First-principles data

[PBE+D3(BJ)] 1T-PtSe2 [P-3m1], two-dimensional crystal, 4 layers: mean nearest-neighbor separation = 2.522 Å, vertical height h between the lowest and highest atoms = 17.24 Å, mean interlayer spacing ⟨d⟩ = 4.881 Å
[LDA] Rb2PdTe2 [Immm], (100) surface, 8.0 Å film: mean nearest-neighbor separation = 2.873 Å, slab thickness d between the centres of the outermost atoms = 6.685 Å, minimum atomic pair distance r_min = 2.469 Å
[PBE] Al2Ni2CoTi (11-20) surface [P3m1], 4.1 Å film: mean nearest-neighbor separation = 2.398 Å, slab thickness d between the centres of the outermost atoms = 2.199 Å, minimum atomic pair distance r_min = 2.274 Å
[r2SCAN] GaInAl2Te3Se (010) surface [Immm], 5.8 Å film: mean nearest-neighbor separation = 2.790 Å, slab thickness d between the centres of the outermost atoms = 3.564 Å, minimum atomic pair distance r_min = 2.641 Å
[PBE] SiS2, thin (110)-oriented layer, about 10 Å thick, with Te for the outermost S: mean nearest-neighbor separation = 2.169 Å, vertical height h between the lowest and highest atoms = 10.58 Å, shortest interatomic distance between a substituted site and the remainder of the film = 2.310 Å
[PBEsol] Heusler Co2MnGa [Fm-3m], (110) surface, 4.0 Å film: mean nearest-neighbor separation = 2.376 Å, slab thickness d between the centres of the outermost atoms = 2.424 Å, minimum atomic pair distance r_min = 2.353 Å
[PBE] MnLiS2 (11-20) surface [R-3m], 3.5 Å film (remark: not the ground state): mean nearest-neighbor separation = 2.311 Å, slab thickness d between the centres of the outermost atoms = 1.985 Å, minimum atomic pair distance r_min = 2.285 Å
[r²SCAN+D3(BJ)] MoSSe [Cm], two-dimensional crystal, 4 layers: mean nearest-neighbor separation = 2.439 Å, vertical height h between the lowest and highest atoms = 22.53 Å, mean interlayer spacing ⟨d⟩ = 6.372 Å
[PBEsol] NiAs-type NiTe (11-20) surface [P63/mmc], 9.9 Å film: mean nearest-neighbor separation = 2.526 Å, slab thickness d between the centres of the outermost atoms = 8.012 Å, minimum atomic pair distance r_min = 2.477 Å
[PBE] L12 Ni3Fe [Pm-3m], (111) surface, 8.2 Å film: mean nearest-neighbor separation = 2.448 Å, slab thickness d between the centres of the outermost atoms = 6.069 Å, minimum atomic pair distance r_min = 2.427 Å
[PBE] CoNiSi2 [P21], (100) surface, 13.4 Å film: mean nearest-neighbor separation = 2.285 Å, slab thickness d between the centres of the outermost atoms = 12.53 Å, minimum atomic pair distance r_min = 2.214 Å
[PBE+D3(BJ)] NbFeSe4 [Cm], two-dimensional crystal, 2 layers (remark: doubtful): mean nearest-neighbor separation = 2.441 Å, vertical height h between the lowest and highest atoms = 9.686 Å, mean interlayer spacing ⟨d⟩ = 6.280 Å
[PBEsol] MgZnO2 [R-3m], (10-10) surface, 5.2 Å film: mean nearest-neighbor separation = 1.914 Å, slab thickness d between the centres of the outermost atoms = 6.165 Å, minimum atomic pair distance r_min = 1.753 Å
[PBEsol] AlGaNP (11-20) surface [P3m1], 5.3 Å film: mean nearest-neighbor separation = 1.975 Å, slab thickness d between the centres of the outermost atoms = 4.316 Å, minimum atomic pair distance r_min = 1.803 Å
[PBEsol] ordered AlP0.5Sb0.5 (11-20) surface [R3m], 10.3 Å film: mean nearest-neighbor separation = 2.425 Å, slab thickness d between the centres of the outermost atoms = 9.197 Å, minimum atomic pair distance r_min = 2.323 Å
[rev-vdW-DF2] SnCuO2 [P4mm], two-dimensional crystal, 3 layers: mean nearest-neighbor separation = 2.023 Å, vertical height h between the lowest and highest atoms = 10.48 Å, mean interlayer spacing ⟨d⟩ = 4.454 Å
[PBEsol] ZnCrTe2 (11-20) surface [R-3m], 7.9 Å film (remark: not the ground state): mean nearest-neighbor separation = 2.675 Å, slab thickness d between the centres of the outermost atoms = 6.153 Å, minimum atomic pair distance r_min = 2.631 Å
[PBEsol] Zr2HfCN2 (10-10) surface [P-3m1], 5.6 Å film: mean nearest-neighbor separation = 2.081 Å, slab thickness d between the centres of the outermost atoms = 4.234 Å, minimum atomic pair distance r_min = 2.022 Å
[PBE] SrI2 [Pnma], (100) surface, 6.3 Å film: mean nearest-neighbor separation = 3.326 Å, slab thickness d between the centres of the outermost atoms = 3.499 Å, minimum atomic pair distance r_min = 3.326 Å
[r2SCAN] CoPtGeSi [Pmn21], (100) surface, 8.7 Å film: mean nearest-neighbor separation = 2.313 Å, slab thickness d between the centres of the outermost atoms = 7.108 Å, minimum atomic pair distance r_min = 2.220 Å
[PBE+D3(BJ)] Hf3S4Se2 [C2/m], two-dimensional crystal, 2 layers: mean nearest-neighbor separation = 2.558 Å, vertical height h between the lowest and highest atoms = 9.207 Å, mean interlayer spacing ⟨d⟩ = 5.930 Å
[PBEsol] zinc-blende InSb [F-43m], (110) surface, 11.5 Å film: mean nearest-neighbor separation = 2.813 Å, slab thickness d between the centres of the outermost atoms = 9.777 Å, minimum atomic pair distance r_min = 2.794 Å
[PBE+D3(BJ)] WMoSe4 [Pmmn], sheet, 1 layer: mean nearest-neighbor separation = 2.532 Å, vertical height h between the lowest and highest atoms = 3.361 Å, lattice parameter along the a axis = 3.283 Å, unit-cell parameter b = 5.686 Å
[r2SCAN] Pd2CaGe2 (100) surface [I4/mmm], 4.3 Å film: mean nearest-neighbor separation = 2.546 Å, slab thickness d between the centres of the outermost atoms = 2.606 Å, minimum atomic pair distance r_min = 2.463 Å
[PBEsol] FeGa3 [P42/mnm], (001) surface, 13.0 Å film: mean nearest-neighbor separation = 2.378 Å, slab thickness d between the centres of the outermost atoms = 12.86 Å, minimum atomic pair distance r_min = 2.305 Å
[LDA] Mn2Fe3, (100) film, about 10 Å thick ({211} on the underlying cubic axes), with Cr for the outermost Mn (remark: doubtful): mean nearest-neighbor separation = 2.298 Å, vertical height h between the lowest and highest atoms = 9.411 Å, shortest interatomic distance between a substituted site and the remainder of the film = 2.227 Å
[PBE+D3(BJ)] 1T-NbS2 [P-3m1], sheet, 3 layers: mean nearest-neighbor separation = 2.470 Å, vertical height h between the lowest and highest atoms = 14.60 Å, mean interlayer spacing ⟨d⟩ = 5.742 Å
[PBEsol] L10 NiFe [P4/mmm], (101) surface, 8.1 Å film: mean nearest-neighbor separation = 2.438 Å, slab thickness d between the centres of the outermost atoms = 6.054 Å, minimum atomic pair distance r_min = 2.431 Å
[PBEsol] monoclinic HfO2 (010) surface, 5.2 Å film: mean nearest-neighbor separation = 1.957 Å, slab thickness d between the centres of the outermost atoms = 4.102 Å, minimum atomic pair distance r_min = 1.906 Å
[PBEsol] Bi2PdPtY2 (11-20) surface [R3m], 7.0 Å film: mean nearest-neighbor separation = 2.799 Å, slab thickness d between the centres of the outermost atoms = 5.098 Å, minimum atomic pair distance r_min = 2.708 Å
[PBEsol] Cr, thin (111)-oriented layer, about 11 Å thick, with Co for the outermost Cr: mean nearest-neighbor separation = 2.347 Å, vertical height h between the lowest and highest atoms = 10.17 Å, shortest interatomic distance between a substituted site and the remainder of the film = 2.240 Å
[PBE] ordered In0.5Ga0.5N (100) surface [Pmn21], 10.2 Å film: mean nearest-neighbor separation = 1.979 Å, slab thickness d between the centres of the outermost atoms = 8.849 Å, minimum atomic pair distance r_min = 1.855 Å